GaIn<sub>3</sub>As<sub>4</sub> [R3m], (11-20) surface, 6.5-Å-thick slab; HSE06+D3(BJ)-ATM; VBM depth below vacuum: 5.3 eV
B<sub>2</sub>NAs [C2/m], (0 1 0) surface, 5.3-Å-thick slab; PBE+D3(BJ); VBM depth below vacuum: 5.1 eV
Ruddlesden–Popper LiLaTiO<sub>4</sub>, (1 0 0) surface, 9.4-Å-thick slab; DFT-LDA; VBM depth below vacuum: 5.3 eV
SbBiSeTe<sub>2</sub> [R3m], 2D sheet, number of layers: 2; HSE06@PBE (remark: doubtful); VBM depth below vacuum: 4.9 eV
anatase HfO<sub>2</sub>, (0 0 1) surface, 13.1-Å-thick slab; DFT (PBE); VBM depth below vacuum: 5.9 eV
InGaAsSb [Pmm2], (100) surface, 6.6 Å film; DFT (PBE); VBM depth below vacuum: 4.6 eV
In<sub>2</sub>AlSb<sub>2</sub>As [Imm2], (1 0 0) surface, 6.6-Å-thick slab; r2SCAN+D3(BJ); VBM depth below vacuum: 4.9 eV
Sn3GeSe4, sheet; revTPSS (remark: doubtful); VBM depth below vacuum: 4.4 eV
wurtzite CdTe, (10-10) surface, 4.0-Å-thick slab; DFT (PBEsol); VBM depth below vacuum: 5.3 eV [observed: CdTe (phase not stated): ionisation energy = 5.78 eV (p-type, quoted as hole affinity)]
Nb2W3S5Se5 [Cm], sheet, 1 layer; PBE+D3(BJ) (remark: doubtful); VBM depth below vacuum: 5.5 eV
Bi<sub>3</sub>SbTe<sub>6</sub>, 2D sheet; DFT (PBE); VBM depth below vacuum: 5.2 eV
Ga<sub>2</sub>TeSe [P3m1], 2D sheet, number of layers: 4; r2SCAN+D3(BJ); VBM depth below vacuum: 4.9 eV
WSSe [Cm], 2D sheet, number of layers: 2; HSE06@PBE; VBM depth below vacuum: 5.2 eV
GaN, (10-10) surface, 11.2-Å-thick slab; MS2; VBM depth below vacuum: 5.8 eV [observed: GaN (P63mc): ionisation energy = 7.5 eV (p-type; sum of electron affinity and band gap)]
In<sub>6</sub>AsP<sub>2</sub>Sb<sub>3</sub> [P31m], (10-10) surface, 20.1-Å-thick slab; B3LYP+D4 (remark: doubtful: the step to a band edge, which was taken from another method's bands, may not hold here); VBM depth below vacuum: 4.9 eV
alpha-ZnP<sub>2</sub>, (0 0 1) surface, 4.6-Å-thick slab; HSE06@PBE; VBM depth below vacuum: 5.5 eV
LaLuO<sub>3</sub>, thin (11-20)-oriented layer, ~8 Å thick, indexed on the ordered crystal's axes; PBE0@PBE; VBM depth below vacuum: 5.9 eV
B1 KF, (1 1 0) surface, 3.8-Å-thick slab; r2SCAN+D3(BJ)-ATM; VBM depth below vacuum: 6.1 eV [observed: KF (Fm-3m): ionisation energy = 10.44 eV (photoelectric threshold)]
Pb6S3Se2Te [C2/m], (100) surface, 19.2 Å film; DFT (PBE); VBM depth below vacuum: 4.3 eV
zincblende CdO, (1 1 0) surface, 10.8-Å-thick slab; DFT (r2SCAN); VBM depth below vacuum: 5.9 eV
HfTiO<sub>4</sub> [P2<sub>1</sub>], (1 0 0) surface, 14.8-Å-thick slab; WC; VBM depth below vacuum: 7.3 eV
wurtzite HgTe, (10-10) surface, 8.0-Å-thick slab; DFT (PBE); VBM depth below vacuum: 5.0 eV [observed: HgTe (F-43m): ionisation energy = 5.5 eV (photoelectric threshold)]
CuPt-ordered InAlP<sub>2</sub> [R3m], (11-20) surface, 6.0-Å-thick slab; PW91; VBM depth below vacuum: 5.4 eV
HfSn<sub>2</sub>SSe<sub>5</sub> [Cm], 2D sheet, number of layers: 2; r2SCAN+D3(BJ); VBM depth below vacuum: 6.3 eV
K2RhF6, (10-10) film, about 10 Å thick, with Rb for the outermost K; DFT (r2SCAN); VBM depth below vacuum: 5.3 eV
zincblende AlN, (1 1 0) surface, 7.7-Å-thick slab; HSE06@PBE; VBM depth below vacuum: 6.4 eV [observed: AlN (P63mc): ionisation energy = 9.5 eV (air-exposed epitaxial film, unchanged after sputter and anneal, synchrotron ARUPS)]
BiSbSe<sub>2</sub>Te, 2D sheet; DFT (PBE); VBM depth below vacuum: 5.6 eV
MgZn<sub>3</sub>O<sub>4</sub> [R3m], (11-20) surface, 4.8-Å-thick slab; HSEsol; VBM depth below vacuum: 6.9 eV
GaAlB<sub>2</sub>N<sub>4</sub> [Cm], (0 1 0) surface, 7.1-Å-thick slab; DFT (PBEsol); VBM depth below vacuum: 5.3 eV
argutite (GeO<sub>2</sub>), (1 0 0) surface, 8.9-Å-thick slab; DFT (PBEsol); VBM depth below vacuum: 8.4 eV
Ga<sub>2</sub>NAs [P3m1], (11-20) surface, 5.4-Å-thick slab; DFT (r2SCAN); VBM depth below vacuum: 5.3 eV
In3P2As [P3m1], (11-20) surface, 8.4 Å film; DFT (PBE); VBM depth below vacuum: 5.2 eV